First-principles data

With r2SCAN+rVV10, we obtain for AlHMe2 adsorbed on bare α-Al2O3(0001) (coverage 0.73 per nm², reacted: split into AlCH3 (on O), H (on Al) and CH3 (on Al), 1 Al-H and 1 Al-C bonds opened) an E_ads,nl (nonlocal dispersion part of the adsorption energy) of -0.32 eV.
Calculations on the etch step (*Si)2(*SiBr)SiBr + H(g) → Si-H-Si, with the radical bridging the two atoms whose bond has parted (H• breaking the Si-Si dimer bond) on (2×1) Si(100) with Br on every dimer atom, one each (periodic surface cell, 1.18 nm² in area) with RPBE//r2SCAN+rVV10 (remark: not checked against measurements; its electronic state is in doubt) yield a reaction energy with the separated reactants as the zero of energy of -0.71 eV.
With rev-vdW-DF2, we obtain for the reaction Ru(acac)2(CO)2* → Ru(acac)2(CO)* + CO* on Ru(0001) precovered with 5.7 NH per nm² (1.59 nm² cell, acac: acetylacetonate) a ruthenium-carbon distance in the activated complex (bond being broken) of 2.67 Å, a modulus of the imaginary harmonic frequency of the transition structure on a rigid slab of 77 1/cm, a net Bader charge of the adsorbate at the transition state of -1.31 e and a ZPE(TS) − ZPE(reactant state) of -0.01 eV.
With ωB97X-D3(BJ), we obtain for gaseous Ru(dmbd)(CO)3 (name: tricarbonyl(2,3-dimethylbutadiene)ruthenium) a q_Hirshfeld(Ru) of 0.29 e, a Hirshfeld charge on the 2,3-dimethylbutadiene ligand of -0.13 e and a stockholder (Hirshfeld) charge on each carbon monoxide ligand of -0.05 e.
Calculations on an In atom (neighbours O at 2.16, 2.18, 2.19 and 2.33 Å; H at 1.73 Å; nearest metal In at 3.16 Å; 1.73 Å from the defect) at interstitial H (charge -1; as H on metal; nearest metals In at 1.7 Å, Ga at 3.1 Å, Ga at 3.5 Å, Zn at 3.7 Å and Ga at 3.7 Å) in amorphous InGaZnO4 of low density (5.24 g/cm³) with LAK ΔSCF on r2SCAN geometries (remark: not checked against measurements; a learned potential made the glass; usually not the lowest form at this charge; without the cell's charged background, about 0.2 eV higher per unit of positive charge) yield an In 3d core-level shift (CLS) from the mean In binding energy in the pristine film of 0.41 eV.
Calculations on gaseous Ru(EtCp) (name: (ethylcyclopentadienyl)ruthenium) with ωB97X-D3(BJ) yield a shortest central atom–ligand distance d(Ru–C) of 2.087 Å and a longest Ru–C distance from the central atom to a ligand of 2.168 Å.
Calculations on gaseous BCl(NH3) (name: amminechloroboron) with binary-encounter-Bethe (BEB) theory on Hartree-Fock orbitals with an ωB97M-V threshold (remark: not checked against measurements) yield a Maxwellian electron-impact ionization rate coefficient at Te = 2 eV of 9.2e-16 m³/s, a Maxwellian electron-impact ionization rate coefficient at Te = 3 eV of 4.5e-15 m³/s, a Maxwellian electron-impact ionization rate coefficient at Te = 5 eV of 2e-14 m³/s and a Maxwellian electron-impact ionization rate coefficient at Te = 10 eV of 7.7e-14 m³/s.
Calculations on the gas-phase reaction ZnBr2 + H2O → ZnBr(OH) + HBr with ωB97M(2)//ωB97M-V (remark: not checked against measurements; the saddle lies below the separated products; the barrier from the reactants' complex may be much higher) yield a ΔH‡ (298 K), one step, relative to separated reactants of 74.1 kJ mol⁻¹.